Computed values

With HSEsol, we obtain for Ca3 Ga1 N3 (P4/mmm, tetragonal) a bulk modulus of 80 GPa.
Calculations on Ag1 Zn3 (Cmmm, orthorhombic) (using the Cd3Ag cell parameters) with PET-OMat-S (machine-learned potential) yield a lowest optical phonon at the zone centre (negative if imaginary) of -25.69 cm⁻¹.
Calculations on Ba1 La2 Se5 Zn1 (I4/mcm, tetragonal) with r2SCAN meta-GGA yield an electron effective mass of 0.49 m_e.
Calculations on Cu2 Ge1 Mg1 Se1 Te3 (Cm, monoclinic) (using the MgCu2SiSeTe3 cell parameters) with HSE06 hybrid DFT yield a computed smallest direct gap of 1.093 eV.
With mBEEF, we obtain for Ge2 Mo1 Si2 Ta1 (Amm2, orthorhombic) a volume of 14 Å³/atom.
Calculations on C5 Si4 Ti1 (P3m1, trigonal) with GFN1-xTB (tight binding) (remark: without LO-TO splitting) yield a highest zone-center phonon of 798 cm-1.
With vdW-DF3-opt2, we obtain for Ag2 Ba1 La1 Sb2 (P-3m1, trigonal) a computed band gap of 0.0 eV.
With AK13, we obtain for ordered WSe0.25Te1.75 (Cm, monoclinic) (-1.6% [001] uniaxial strain) a computed smallest direct gap of 1.009 eV.